DFT results

At the HSE06 hybrid DFT level, carbon replacing tellurium (C_Te) in Bi₃SbTe₆ (No. 166) (ordered alloy, Wyckoff 6c, site NN: 3 Bi, d_avg = 3.07 Å) (remark: this charge state isn't settled) shows a distance from the C atom to its nearest neighbour, Te (charge +2) of 2.13 Å, a displacement of the C atom from the lattice site (charge +2) of 0.74 Å, a distance from the C atom to its nearest neighbour, Bi (charge -1) of 2.31 Å, a displacement of the C atom from the lattice site (charge -1) of 0.98 Å, a distance from the C atom to its nearest neighbour, Bi (charge -2) of 2.24 Å and a displacement of the C atom from the lattice site (charge -2) of 0.74 Å.
According to RPBE at r2SCAN's lattice, N on O's site next to S on O's site in wurtzite ZnO (P63mc) (charge -1, C1 symmetry, local vibrational mode: the highest of 4) (remark: its lab check passed, but had no case like this) has a harmonic wavenumber of 664 cm-1.
According to r2SCAN + harmonic transition-state theory, interstitial fluorine (Fᵢ) diffusion in Nb₂N (No. 162) (fastest diffusion direction, in the (001) plane, p(HF) = p(H₂) = 1 bar, assuming a dilute solution and no compound formation) (remark: not checked against measurements; one hop wasn't confirmed by a DFT saddle, so a barrier may be higher) has a log10 of the permeability in atoms/(m s) (100 °C) of -17.4, a log10 of the permeability in atoms/(m s) (400 °C) of -2.0 and a log10 of the permeability in atoms/(m s) (800 °C) of 5.2.
According to optB86b-vdW, the ML PtSe₂/ML Al₂Se₃ vdW heterostructure (Al₂Se₃ in the polar α-In₂Se₃ phase) (1×1 PtSe₂ on the octahedral side of a 1×1 polar layer, the latter strained to match with its dipole pointing away from the interface) (remark: not checked against measurements) has a valence band maximum relative to the vacuum above of -5.791 eV and a conduction band minimum relative to the vacuum above of -5.068 eV.
At the TASK level, carbon substituting for oxygen together with added hydrogen near the amorphous SiO₂/amorphous InGaZnO₄ interface (depth in a-InGaZnO₄ = 1.7 Å, relative to interface 1) (remark: one site in one model; a metastable level in HSE06; includes a wider rearrangement of the stack; the same calculation in HSE06 missed its lab check) shows a transition level above valence band of amorphous InGaZnO4 (+2/+1) of 1.69 eV.
At the RPBE on r2SCAN geometries level, beryllium interstitial in amorphous Ti₃₈B₂₅N₃₇ (relaxation started from the biggest holes in the network, averaged over sites) (remark: the same calculation in r2SCAN missed its lab check; a learned potential made the glass; some hops end in hardly any well; single hops understate the barrier to diffusion) shows a barrier of the easiest single hop of 1.07 eV and a solution energy at the easiest hop's saddle (against bulk Be) of 0.91 eV.
According to one-shot HSE06 on r2SCAN+rVV10 orbitals and geometries, an isolated slab with 4 metal-atom layers built from bulk ferroelectric Pca21 Hf₀.₅Zr₀.₅O₂ in the (010) orientation (spontaneous polarization along c, Hf and Zr on alternating atomic planes, 2:1 F-for-O exchange, 2 O replaced per 27 Å² of each surface) (remark: not checked against measurements; the bare film is only metastable; it may have no barrier to the lower form; only metastable) has an energy change from the bare film (per O replaced by 2 F, taking up HF and giving off H2O, negative if favorable) of -2.295 eV and a change in ionisation energy from the bare film (from the bulk band edge, mean of both faces) of 1.14 eV.
At the r2SCAN+rVV10 level, Al_Si at the coincidence-site interface between C54 TiSi₂(001) and bilayer graphene (1 solute per 0.59 nm², 1:4 surface-cell match, 0.1° rotation, graphene strained -2.8% and -3.4%, a < b < c setting) (remark: not checked against measurements; an idealized interface, with no sites tried inside the graphene) shows a segregation energy from a substitutional site in bulk TiSi2 (negative if bound) (most stable site) of -0.58 eV.
At the LAK on r2SCAN geometries level, a Zn atom (bonded to 4 O; 3.92 Å from the defect) at interstitial H (charge -1; as H on metal; nearest metals Zn at 1.6 Å, Zn at 1.7 Å, Zn at 3.1 Å, Zn at 3.5 Å and Ga at 3.5 Å) in amorphous Ga-Zn mixed oxide with a molar Ga-to-Zn ratio of 1:5 (remark: such values missed their lab check; a learned potential made the glass; usually not the lowest form at this charge; includes a lasting rearrangement of the glass) shows a quadrupole coupling C_Q of ⁶⁷Zn of -32.1 MHz.
At the ωB97M-V/SMD//B3LYP-D4 level, peracetic acid/HF-mediated oxidation of the Ge-Ge bond of GeH(GeH₃)(OH)-GeH₃ (cluster model for Ge) in water (stepwise oxidation by 1 molar preassociated etchant with 3 added explicit waters) (remark: this method missed its lab check; the vibrations don't confirm a saddle) shows a Gibbs energy of the first transition state relative to the separated reactants (Ge-O forms and H transfer, 25 °C) of 43.8 kJ/mol.
According to LAK on r2SCAN geometries, the P-4m2 phase of GaAlAs₂ with magnesium substituted for 6.25% of its aluminum atoms (6.8×10²⁰ dopants per cm³) (ordered alloy, neutral dopants in a periodic supercell, undoped r2SCAN lattice parameters, without SOC) (remark: the same calculation in HSE06 missed its lab check) has an optical effective mass along c (undoped host with as many holes in rigid bands) of 0.498 m_e and an optical effective mass perpendicular to c (undoped host with as many holes in rigid bands) of 0.499 m_e.
At the r2SCAN meta-GGA level, interstitial molybdenum (Moᵢ) diffusion in zinc-blende SiC (path: the lowest for long-range travel, charge 0) (remark: not checked against measurements) shows a migration barrier of 2.39 eV, a migration volume (positive if pressure raises the barrier) of 0.8 Å³, a slope of the migration barrier with tensile biaxial strain in the (001) plane (minimum over orientations) of -26 meV/%, a slope of the migration barrier with tensile biaxial strain in the (001) plane (maximum over orientations) of 7 meV/%, a slope of the migration barrier with tensile strain under uniaxial stress along [110] (minimum over orientations) of -77 meV/% and a slope of the migration barrier with tensile strain under uniaxial stress along [110] (maximum over orientations) of 49 meV/%.